r2SCAN run on SrPdCu2Ga4 in R-3m finished: wavelength at the reflectance minimum = 410 nm, reflectance R(λ_dip) = 43 %